First-principles data

amorphous InGaZnO4 generated with a cooling rate of 270 K/ps, O atom (bonded to 3 In and 1 Ga; 3.02 Å from the defect) at an O vacancy (charge +2; the missing O was bonded to 1 In, 1 Ga and 1 Zn; nearest metals Zn at 2.0 Å, In at 2.3 Å, Ga at 2.5 Å, Zn at 3.1 Å and In at 3.3 Å)
functional: HSE06 on r2SCAN geometries
remark: such values missed their lab check; a learned potential made the glass
¹⁷O NMR quadrupolar coupling parameter C_Q: 2.58 MHz

amorphous In-Ga oxide (In:Ga = 1:1), O atom (bonded to 4 In at 2.12 to 2.30 Å), defect-free, quenched sample 3
functional: r2SCAN with semicore states
remark: such values missed their lab check; a learned potential made the glass
¹⁷O NMR quadrupolar coupling parameter C_Q: 1.54 MHz